Computed values

Compound	Space group	System	Method	E_vac − E_VBM [eV]
(001)-oriented C₆H₆CdN₈O₄ surface	No. 15	outermost layer O (out of CO₂N₂), subsurface CON₂ (out of CO₂N₂), H, CNH, NH, CdC₂, NH, CNH, H and CO₂N₂, from the bulk band edges	r²SCAN+rVV10	7.8
(010)-oriented MgHg₂S₃ surface	No. 44	outermost layer HgS, subsurface MgS, from the bulk band edges	HSE06 hybrid DFT	6.7